the aqueous equilibrium [Co(H2O)6]²⁺ + C4H5NO4²⁻ ⇌ [Co(C4H5NO4)(H2O)3] + 3 H2O (ligand, in any protonation state: L-aspartate) was studied in r2SCAN-D4/SMD//B3LYP-D4 with 12 explicit outer waters (remark: the same calculation in ωB97M-V/SMD missed its lab check; the method's mean absolute error on like measurements is 2.9 log units), where its log K for binding at 25 °C equals 15.3.

the conversion of [Cd(H2O)7]²⁺ to [CdBr(H2O)5]⁺ in water by uptake of one Br⁻ ion and loss of 2 H2O was studied in ωB97M-V/SMD//B3LYP-D4 with no outer waters (remark: this method missed its lab check; the method's mean absolute error on like measurements is 9.3 log units), where its log K for binding at 25 °C equals 10.4 and its ΔrG° at 25 °C equals -59.4 kJ/mol.

the aqueous equilibrium [GaI(H2O)5]²⁺ + I⁻ ⇌ [GaI2(H2O)4]⁺ + H2O was studied in ωB97M-V/SMD//B3LYP-D4 with 12 explicit outer waters (remark: this method missed its lab check; the method's mean absolute error on like measurements is 2.5 log units), where its log K for binding at 25 °C equals -5.2 and its ΔrG° at 25 °C equals 29.7 kJ/mol.

C3H2O4²⁻ coordination to aqueous [Co(C3H2O4)(H2O)4]⁺ forming [Co(C3H2O4)2(H2O)2]⁻ with loss of 2 H2O (ligand, in any protonation state: malonate) was studied in PBE0-D3(BJ)/SMD//B3LYP-D4 with 12 explicit outer waters (remark: the same calculation in ωB97M-V/SMD missed its lab check; the method's mean absolute error on like measurements is 3.3 log units; a structure keeps a stray imaginary mode), where its log K for binding at 25 °C equals 7.7.

the reaction [Ce(H2O)8]³⁺ + NO3⁻ ⇌ [Ce(NO3)(H2O)7]²⁺ + H2O in aqueous solution (ligand, in any protonation state: nitrate) was studied in ωB97M-V/C-PCM//B3LYP-D4 with no outer waters (remark: the same calculation in ωB97M-V/SMD missed its lab check), where its log K for binding at 25 °C equals 8.0.

the ligand substitution reaction [Bi(C3H4N2)(H2O)7]³⁺ + C3H4N2 → [Bi(C3H4N2)2(H2O)6]³⁺ + H2O in water (ligand, in any protonation state: pyrazole) was studied in r2SCAN-D4/SMD//B3LYP-D4 with no outer waters (remark: the same calculation in ωB97M-V/SMD missed its lab check; the method's mean absolute error on like measurements is 10.1 log units), where its log K for binding at 25 °C equals -1.6.

Within ωB97M-V/C-PCM//B3LYP-D4 with no outer waters, the ligand-exchange equilibrium [Ru(C2H7NO)(H2O)4]²⁺ + C2H7NO ⇌ [Ru(C2H7NO)2(H2O)2]²⁺ + 2 H2O in water (ligand, in any protonation state: ethanolamine) (remark: the same calculation in ωB97M-V/SMD missed its lab check) is found to have a log K for binding at 25 °C of 13.3.

Within ωB97M-V/SMD//B3LYP-D4 with no outer waters, [Ce(H2O)8]³⁺ + C2H4O7P2⁴⁻ ⇌ [Ce(C2H4O7P2)(H2O)4]⁻ + 4 H2O (aq) (ligand, in any protonation state: 1-hydroxyethane-1,1-diphosphonate) (remark: this method missed its lab check; the method's mean absolute error on like measurements is 9.3 log units) is found to have a log K for binding at 25 °C of 31.6 and a ΔrG° at 25 °C of -180.5 kJ/mol.

the reaction [Ba(H2O)9]²⁺ + NO3⁻ ⇌ [Ba(NO3)(H2O)8]⁺ + H2O in aqueous solution (ligand, in any protonation state: nitrate) was studied in r2SCAN-D4/SMD//B3LYP-D4 with 12 explicit outer waters (remark: the same calculation in ωB97M-V/SMD missed its lab check; the method's mean absolute error on like measurements is 2.9 log units), where its log K for binding at 25 °C equals 3.9.

Within PBE0-D3(BJ)/SMD//B3LYP-D4 with 12 explicit outer waters, [Ce(H2O)8]³⁺ + P2O7⁴⁻ ⇌ [Ce(P2O7)(H2O)6]⁻ + 2 H2O (aq) (ligand, in any protonation state: pyrophosphate) (remark: the same calculation in ωB97M-V/SMD missed its lab check; the method's mean absolute error on like measurements is 3.3 log units) is found to have a log K for binding at 25 °C of 15.6.

Within ωB97M-V/SMD//B3LYP-D4 with no outer waters, the aqueous equilibrium [In(H3SiO4)(H2O)5]²⁺ + H3SiO4⁻ ⇌ [In(H3SiO4)2(H2O)5]⁺ (ligand, in any protonation state: silicate) (remark: this method missed its lab check; the method's mean absolute error on like measurements is 9.3 log units) is found to have a log K for binding at 25 °C of 10.8 and a ΔrG° at 25 °C of -61.8 kJ/mol.

Within r2SCAN-D4/SMD//B3LYP-D4 with 12 explicit outer waters, the aqueous equilibrium [Mo(H2O)6]³⁺ + C3H2O4²⁻ ⇌ [Mo(C3H2O4)(H2O)4]⁺ + 2 H2O (ligand, in any protonation state: malonate) (remark: the same calculation in ωB97M-V/SMD missed its lab check; the method's mean absolute error on like measurements is 2.9 log units) is found to have a log K for binding at 25 °C of 17.1.